{"compound": "RbNa2TaSe4", "space_group": "I-42m", "system": "(100) surface, 11.3 Å film", "method": "HSE06", "mean distance to the nearest neighbour [Å]": 2.648, "distance between the film's outermost nuclei [Å]": 10.64, "shortest distance between two atoms [Å]": 2.370}
{"compound": "hexagonal Li3As", "space_group": "P63/mmc", "method": "PBEsol", "lattice constant a [Å]": 4.357, "lattice constant c [Å]": 7.778, "density [g/cm³]": 2.486, "mean distance to the nearest neighbour [Å]": 2.545, "shortest distance between two atoms [Å]": 2.516, "observed": "a = 4.396, c = 7.826 Å (hexagonal), density = 2.42 g/cm³ (hexagonal, calculated from crystal structure)"}
{"compound": "RuNi2Al3", "space_group": "P-3m1", "system": "neutral Al vacancy (next to 5 Ni and 3 Ru), 36-atom cell, from the pure elements", "method": "PBEsol", "formation energy [eV]": 2.78}
{"compound": "monoclinic RbBeCl3", "space_group": "C2/m", "method": "HSE06", "calculated widest gap near the Fermi level [eV]": 6.881, "calculated gap between filled and empty levels [eV]": 6.881}
{"compound": "BaTi2Nb2O6", "space_group": "P4/mmm", "system": "neutral Ti vacancy, 33-atom cell, from the pure elements", "method": "vdW-DF-cx", "remark": "doubtful: it includes the strain energy of another functional's geometry", "formation energy [eV]": 4.69}
{"compound": "CsMg4PAs2", "space_group": "P4/mmm", "system": "Sn substituting for P, 1 in 4", "method": "r2SCAN", "net spin moment of the cell [μB]": 1, "largest spin moment on one atom [μB]": 0.191}
{"compound": "tetragonal CaCu4Zn4", "space_group": "I4/m", "method": "r2SCAN", "lattice constant a [Å]": 8.264, "lattice constant c [Å]": 4.281, "density [g/cm³]": 6.312, "mean distance to the nearest neighbour [Å]": 2.483, "shortest distance between two atoms [Å]": 2.344}
{"compound": "orthorhombic Ti3Nb13", "space_group": "Amm2", "system": "Hf at the Nb position (HfNb) (site 2 of 7), 3.85% Hf doping", "method": "r2SCAN", "density of states within about 0.4 eV of the Fermi level [states/eV per atom]": 1.400}
{"compound": "tetragonal Mg2CdZnO4", "space_group": "I-42m", "system": "Cu at the Cd position (CuCd), 1/8 substitution", "method": "HSE06", "remark": "doubtful", "calculated widest gap near the Fermi level [eV]": 2.875}
{"compound": "orthorhombic Si3Ge", "space_group": "Fmm2", "method": "PET-MAD-S 1.6 (machine-learned potential)", "volume [Å³ per atom]": 21.9}
{"compound": "orthorhombic KTlSe3", "space_group": "Cmc21", "system": "(110) surface plane, 12.0 Å thick layer", "method": "r2SCAN", "electron affinity [eV]": 3.85}
{"compound": "trigonal PtPd2Te3Se3", "space_group": "P3m1", "system": "neutral Pd vacancy defect (VPd) (site 1 of 2), 36-atom host supercell, chemical potentials taken from the elemental phases", "method": "PBEsol", "formation energy [eV]": 1.93}
{"compound": "monoclinic Cs4TeSe5", "space_group": "Cm", "method": "mBJ", "calculated band gap [eV]": 1.46}
{"compound": "rhombohedral AuSn2Sb", "space_group": "R3m", "method": "BEEF-vdW", "remark": "doubtful: it includes the strain energy of another functional's geometry", "formation energy [eV per atom]": 0.01}
{"compound": "triclinic Sn3Ge2S5Se5", "space_group": "P1", "system": "P at the S position (PS) (site 2 of 5), 1/10 substitution", "method": "rVV10", "remark": "doubtful", "substitution energy [eV]": 1.65}
{"compound": "rhombohedral MgNi4P2", "space_group": "R-3m", "system": "(11-20) surface plane, 7.5 Å thick layer", "method": "r2SCAN", "surface energy [J/m²]": 1.53}
{"compound": "triclinic Nb2MoO8", "space_group": "P1", "system": "Zr at the Nb position (ZrNb) (site 2 of 2), 1/6 substitution", "method": "HSE06", "calculated widest gap near the Fermi level [eV]": 2.814, "calculated gap between filled and empty levels [eV]": 0.000}
{"compound": "monoclinic In2MnHfTiS6", "space_group": "C2", "method": "r2SCAN", "density [g/cm³]": 4.662, "mean distance to the nearest neighbour [Å]": 2.580, "lattice constant a [Å]": 6.261, "lattice constant b [Å]": 10.87, "lattice constant c [Å]": 7.628, "β of the conventional cell [°]": 105.3}
{"compound": "tetragonal NiCu2Al4", "space_group": "I4/mmm", "method": "optB88-vdW", "density of states within about 0.4 eV of the Fermi level [states/eV per atom]": 0.251}
{"compound": "tetragonal SrNi4In2", "space_group": "I4/mcm", "system": "(100) surface plane, 7.8 Å thick layer", "method": "r2SCAN", "mean distance to the nearest neighbour [Å]": 2.545, "distance between the film's outermost nuclei [Å]": 6.749, "shortest distance between two atoms [Å]": 2.363}
{"compound": "cubic Hf2C", "space_group": "Fd-3m", "system": "(001) surface plane, 13.8 Å thick layer", "method": "PET-MAD-S 1.6 (machine-learned potential)", "surface energy [J/m²]": 1.96}
{"compound": "trigonal AlInN2", "space_group": "P3m1", "method": "WC", "calculated band gap [eV]": 0.87, "observed": "Al0.5In0.5N (alloy, wurtzite, P63mc): optical gap = 2.56 eV (film, sputtered on sapphire, degenerate n-type 10^20-10^21 cm-3, Burstein-Moss shifted)"}
{"compound": "hexagonal Nb2IrCo3", "space_group": "P63/mmc", "method": "r2SCAN", "lattice constant a [Å]": 4.770, "lattice constant c [Å]": 8.072}
{"compound": "trigonal PtNi5", "space_group": "P-3m1", "system": "(10-10) surface plane, 8.9 Å thick layer", "method": "PBEsol", "surface energy [J/m²]": 2.29}